First-principles data

ordered CdTe0.5Se0.5 in P-4m2 was studied in G0W0@r2SCAN (with r2SCAN's spin-orbit coupling added), where its calculated offset of the smallest direct gap above the band gap in G0W0 with SOC equals 0.00 eV.
AgRhS2 in P3m1 was studied in G0W0@r2SCAN (with r2SCAN's spin-orbit coupling added), where its calculated offset of the smallest direct gap above the band gap in G0W0 with SOC equals 0.23 eV.